Simulation summary

Crystal  Symmetry  System  Functional  Remark  Formation energy [eV per atom]
Y₂Co₂CIn₂  C2/m  -  PET-OMat-S (machine-learned potential)  -  -0.33
Dy₂Si₂O₇  C2/m  -  DFT-r2SCAN  -  -3.50
Y₃As₂Bi  P3̄m1  P3̄m1 configuration, 17% heteroatomic pairs  DFT-PBEsol  -  -1.36
RhCo5Ni4  P3m1  -  DFT-r2SCAN  -  0.02
FeMn  Pmma  -  revTPSS  doubtful: it includes the strain energy of another functional's geometry  0.05
Zr₂MnIr₂NiAl₂  Fmm2  -  DFT-r2SCAN  -  -0.71
Rb3RhH6  Fm-3m  -  DFT-HSE06  -  -0.38
CSi₄  Imm2  -  TPSS  doubtful: it includes the strain energy of another functional's geometry  0.13